Computed values

## Ba3W2O9 [R-3c]
HSE results
remark: without LO-TO splitting
highest phonon wavenumber at q = 0 (without LO–TO splitting): 889 cm-1

## palmierite-type Ba3V2O8
r²SCAN results
remark: without LO-TO splitting
highest phonon wavenumber at q = 0 (without LO–TO splitting): 872 cm-1

## Ta2Mo2O11 [R-3m]
r2SCAN+D4 results
remark: without LO-TO splitting
highest phonon wavenumber at q = 0 (without LO–TO splitting): 1060 cm-1

## monoclinic wolframite ScNbO4
r²SCAN results
remark: without LO-TO splitting
highest phonon wavenumber at q = 0 (without LO–TO splitting): 821 cm-1

## Ag2Ta4O11 [R-3c]
HSE results
remark: without LO-TO splitting
highest phonon wavenumber at q = 0 (without LO–TO splitting): 894 cm-1

## NiAsO3 [P1]
r2SCAN+U results
remark: without LO-TO splitting
highest phonon wavenumber at q = 0 (without LO–TO splitting): 863 cm-1

## Zr3SiO8 [I-42m]
r²SCAN results
remark: without LO-TO splitting
highest phonon wavenumber at q = 0 (without LO–TO splitting): 847 cm-1

## LaY3Sc4O12 [Pm]
HSE results
remark: without LO-TO splitting
highest phonon wavenumber at q = 0 (without LO–TO splitting): 672 cm-1

## Bi3ScO6 [R-3]
HSE results
remark: without LO-TO splitting
highest phonon wavenumber at q = 0 (without LO–TO splitting): 648 cm-1

## Sr3Ga3Ge2NbO14 [P321]
r²SCAN results
remark: without LO-TO splitting
highest phonon wavenumber at q = 0 (without LO–TO splitting): 829 cm-1

## Sr2Ti3O8 [C2/m]
r²SCAN results
remark: without LO-TO splitting
highest phonon wavenumber at q = 0 (without LO–TO splitting): 695 cm-1

## Nd3FeO6 [Cmc21]
r²SCAN results
remark: without LO-TO splitting
highest phonon wavenumber at q = 0 (without LO–TO splitting): 643 cm-1